DFT results

[RPBE//rev-vdW-DF2] the reaction CHC(O)CHCC(C)CC* + O* → CCC(C)CCHC(C)O* + OH* on Ru(10-11) (remark: not checked against measurements): reaction energy with each species adsorbed separately = 0.13 eV
[r2SCAN+rVV10] clean (001) surface of C54-type TiSi2, reaction MoCl5 → MoCl4* + Cl* at a full inhibitor layer of pyridine (bound by pyridine → C5H4N* + H*; 3.8 per nm²), less one molecule per cell,, A = 1.57 nm² per cell (remark: not checked against measurements; other bonds change too; the inhibitors move aside, over an unknown barrier; the slab has a lower form): reaction energy before product desorption, relative to the separated reactants = -5.52 eV